Within r2SCAN on r2SCAN+rVV10 geometries, a surface N atom (bonded to 2 Si, and to Al of the adsorbate; 1.5 Å below the adsorbate-free surface's top heavy atom) beside the adsorbed product of the step N-H* + AlMe2Cl → N-AlMeCl* + CH4 on β-Si3N4(0001) surface with 6.0 NH2 and 6.0 NH groups per nm² (0.67 nm⁻² coverage) (remark: the product may have lower forms) is found to have a N Bader charge (ground state) of -2.32 e and a q_Bader(N) with the core hole (hole charge included) of -1.72 e.